Simulation summary

Compound	Space group	System	Theory	Remark	Result
a-Al2O3 with OH coverage of 7.2 nm⁻²	-	surface O atom (bonded to H and Al, and to Si of the adsorbate; 0.1 Å below the adsorbate-free surface's top heavy atom) beside intact adsorbed SiHCl3, coverage = 0.90/nm2	r²SCAN ΔSCF on r²SCAN+rVV10 geometries	its lab check passed, but had no case like this; one small patch, and a learned potential made the glass; the surface is metastable, as it has a lower form; at best metastable, as a reacted form is lower; a bond of the surface opens	O 1s binding energy (referenced to the vacuum level of the adsorbate-free surface, calibrated to one measured line) 538.31 eV; binding energy offset of the oxygen 1s photoemission peak from the substrate's own peak 2.28 eV; initial-state contribution to the O 1s core-level shift relative to the substrate peak 1.57 eV; O 1s final-state shift vs. the substrate line 0.71 eV
GaSb	-	P-on-Sb substitution (PSb), at the chemical-potential limit giving the lowest formation energy, Δμ(P) = -1.03 eV, Δμ(Sb) = -0.42 eV (elemental references)	r²SCAN+rVV10 with HSE06 band edges	an unsure finite-size correction; the defect may not keep this charge in a larger cell; not checked against measurements	defect formation energy of the -1 charge state for E_F at the valence band edge 1.88 eV
bare Ru(0001)	-	C atom (bonded to 3 H and Si; one of 3 alike) of intact adsorbed trimethyl(pyrrolidino)silane, coverage 0.99 per nm²	RPBE ΔSCF on r²SCAN+rVV10 geometries	its lab check passed, but had no case like this; the hole is probably overscreened in this small cell; a charge-transfer final state, so the main line may lie higher	C 1s binding energy (referenced to the Fermi level, calibrated to one measured line) 285.04 eV
isolated slab with 2 metal-atom layers built from bulk P21/c Hf0.5Zr0.5O2 in the (001) orientation	-	clean surfaces, Hf and Zr occupying alternate lattice planes	r²SCAN on r²SCAN+rVV10 geometries	not checked against measurements	polymorph energy of the bulk from which the slab was cut, measured from the monoclinic (P21/c) bulk 0.3 meV per cation
clean InP(110)	-	O atom (bonded to C, and to In of the surface) of intact adsorbed acetic acid, coverage = 0.68/nm2	r²SCAN ΔSCF on r²SCAN+rVV10 geometries	not checked against measurements; less sure, as electrons probably drifted into a level that the hole pulls down	chemical shift ΔE_b of the oxygen 1s binding energy relative to oxygen bonded to carbon in AcOH vapour -0.59 eV; final-state component ΔE_final of the O 1s shift from O bonded to C in AcOH gas -2.20 eV
low quartz (SiO2)	-	H interstitial paired with an As-on-Si substitution (H_i–As_Si), charge 0, atom: O with 1 H at 0.97 Å and 1 Si at 1.60 Å, 1.0 Å from the defect	r²SCAN ΔSCF	such values missed their lab check	O 1s binding energy shift with respect to the pristine bulk -0.64 eV; initial-state O 1s binding-energy shift with respect to the pristine crystal -0.82 eV; final-state contribution to the O 1s core-level shift relative to the perfect crystal 0.18 eV
bare Mo(110) surface	-	Mo(CO)6 adsorbed on a full inhibitor layer of HCOOH (bound by HCOOH → CHO2* + ½ H2; 7.2 per nm²), surface cell area 1.54 nm²	r²SCAN+rVV10	not checked against measurements	adsorption energy for molecular (undissociated) adsorption, negative if favorable -0.39 eV
reaction SiN(C(CH3)(NCH(CH3)2))(CH(CH3)2)* → iPr-amd* + Si* on Co/Si-terminated CoSi(100)	-	iPr-amd: N,N'-diisopropylacetamidinate	RPBE//rev-vdW-DF2	not checked against measurements	reaction energy with each species adsorbed separately -0.32 eV
decomposition SiHCl2* → SiCl2* + H* over Ni-terminated δ-Ni2Si(100), indexed with b < a < c	-	-	harmonic transition-state theory on RPBE//rev-vdW-DF2	-	log10(k_f/s⁻¹) at 200 °C 11.1; log10(k_f/s⁻¹) at 300 °C 11.5; log10(k_f/s⁻¹) at 400 °C 11.8; 300 °C reverse rate constant per site at unit coverages, log10(k/s⁻¹) 12.5
Pt(CO)3(PH3)(g) dissociating to Pt(CO)3(g) and PH3(g)	-	-	PBE0-D3(BJ)//ωB97X-D3(BJ)	not checked against measurements	BDE at 0 K 0.75 eV
gas-phase reaction Ru(C2H5)Cp(CO) + Si(OH)3(Si(OH)3) → Ru(Si(OH)3)2(C2H5)Cp(CO)	-	second reactant: a molecular model of an oxygen vacancy, which is an Si-Si bond; surface modeled: silica	PBE0-D3(BJ)//ωB97X-D3(BJ)	not checked against measurements	singlet TS enthalpy relative to isolated reactants (T = 298 K) 64.0 kJ mol⁻¹
layered hexagonal (held flat) Al0.83Sc0.17N with Y on 2.08% of the cation sites	-	stress-free, one quasi-random Al39Sc8YN48 cell	HSE06 on r²SCAN+rVV10 geometries	not checked against measurements	ΔE_v relative to wurtzite (anion alignment) 1.33 eV; ΔCBM vs. wurtzite, anion alignment -0.28 eV
ZnInGaO4	R3m, No. 160	Bi-on-In substitution (BiIn)	DD-RSH-CAM	a further charge may be stable	highest thermodynamically stable charge state 2 e; lowest thermodynamically stable charge state 0.00 e
cyclo[C(CH2CH3)(SiI3)CHCHCHCH]* → EtCp* + SiI3* on Si-terminated NiSi2(111)	-	-	harmonic transition-state theory on rev-vdW-DF2	this method missed its lab check on barriers	log10(k_f/s⁻¹) at 200 °C 5.6; log10(k_f/s⁻¹) at 300 °C 7.1; log10(k_f/s⁻¹) at 400 °C 8.1; 300 °C reverse rate constant per site at unit coverages, log10(k/s⁻¹) -4.9; log10 of the reactive uptake coefficient per gas-surface collision at T = 300 °C -3.8
an extra Ir atom in hydrogenated amorphous silicon nitride (SiN:H) with 20% H	-	charge 0, mean over cells' lowest sites	r2SCAN meta-GGA	the glass is a bond-switching model	net Bader charge of Ir -0.74 e; net spin moment 1 μB
O vacancy–NH complex near the amorphous SiO2/amorphous InGaZnO4 interface (model 2)	-	depth in a-SiO2 = 5.7 Å, relative to interface 1	HSE06 hybrid DFT	one site in one model; not checked against measurements	defect passivation energy versus isolated N2 and H2 molecules, negative if exothermic, E_F at mid-gap of amorphous InGaZnO4 -1.70 eV; passivation energy, NH3 in and H2 out, exothermic < 0, Fermi level at amorphous InGaZnO4 mid-gap -0.59 eV
gas-phase dissociative ionization e⁻ + Mo(vinyl)F5 → MoF5⁺ + C2H3 + 2 e⁻	-	-	r²SCAN-D4//ωB97X-D3(BJ)	not checked against measurements	thermodynamic energy threshold E_thr at 0 K 11.26 eV
gas-phase dissociative electron attachment e⁻ + MoO2(NEtMe) → MoO2⁻ + NEtMe	-	-	r²SCAN-D4//ωB97X-D3(BJ)	not checked against measurements	thermodynamic energy threshold E_thr at 0 K 1.82 eV
a-In–Ga–Zn–O with cation ratio In:Ga:Zn = 2:1:1	-	Ga atom (bonded to 5 O at 1.87 to 2.02 Å), quenched structure 3, no defects	r²SCAN with semicore states	such values missed their lab check; a learned potential made the glass; the sign means little, as η is near 1	⁷¹Ga C_Q 18.5 MHz
silicon (100)-(2×1) surface passivated with one OH and one H per dimer, OH groups in a line on one side of the dimer row	-	reaction O-H* + MoO2Cl2 → O-MoO2Cl* + HCl (first ligand exchange), 1.18 nm² supercell	transition-state theory on HSE06-D3(BJ)//r²SCAN+rVV10	r2SCAN+rVV10 missed its lab check on barriers	log k (base 10, s⁻¹) referenced to the adsorbed state, T = 400 °C 8.2
the aqueous cleavage of the Si-N bond of Si(NH2)2F-NHSiH3 (a cluster model of silicon nitride) by water (helped by NH3)	-	3 further explicit waters, etchant at 1 mol/L, associative path	PBE0-D3(BJ)/SMD//B3LYP-D4	this method missed its lab check	Gibbs free energy of the reactant complex relative to the separated reactants at 25 °C 22.3 kJ mol⁻¹; G(TS1) − G(separated reactants) for Si–O bond formation with H transfer at 25 °C 46.6 kJ mol⁻¹; relative Gibbs energy of intermediate 1 (adduct, 25 °C, separated reactants = 0) 20.3 kJ mol⁻¹; relative Gibbs energy of the adduct INT2 (25 °C, separated reactants as zero) -20.0 kJ mol⁻¹; G(INT3, adduct) − G(separated reactants) at 25 °C -1.5 kJ mol⁻¹; Gibbs free energy of the fourth transition state (H transfer) relative to the separated reactants at 25 °C 24.6 kJ mol⁻¹
Pd	Fm-3m, No. 225	N interstitial (N_i), N2 partial pressure of 1 bar, provided no compound precipitates	PBEsol on rescaled r²SCAN geometries	the same calculation in r2SCAN missed its lab check on heats of solution; run without spin, though r2SCAN would give the crystal moments	base-10 logarithm of the solid solubility of nitrogen at 100 °C in atoms per matrix atom -19.1; base-10 logarithm of the solid solubility of nitrogen at 400 °C in atoms per matrix atom -12.5; base-10 logarithm of the solid solubility of nitrogen at 800 °C in atoms per matrix atom -9.3
amorphous SiO2 with one OH group to six Si (modelled as Si36O75H6)	-	one N2 molecule	transition-state theory on r²SCAN on r²SCAN+rVV10 geometries	not checked against measurements; the glass is a bond-switching model; uncertain by an order of magnitude or more; a real film may be far more permeable; in some cells the top is approximate, as no saddle converged, or the barrier is only a lower bound for its path	log10 of the permeability coefficient in mol/(m·s·Pa) at infinite dilution and 25 °C, median over 5 simulation cells -32.9; log10 of the permeability coefficient in mol/(m·s·Pa) at infinite dilution and 200 °C, median over 5 simulation cells -26.2; log10 of the permeability coefficient in mol/(m·s·Pa) at infinite dilution and 400 °C, median over 5 simulation cells -22.7
CrB-type NiB	-	single-crystalline, (010) top surface, I ∥ [100], specularity parameter p = 0 at all surfaces	r²SCAN + a Boltzmann size-effect model	not checked against measurements; its bulk resistivity comes from a calculation that missed its lab check	electrical resistivity at T = 295 K for a square cross-section interconnect line with 5 nm width 47.5 μΩ·cm; electrical resistivity at T = 295 K for a square cross-section interconnect line with 10 nm width 28.9 μΩ·cm; electrical resistivity at T = 295 K for a square cross-section interconnect line with 20 nm width 19.7 μΩ·cm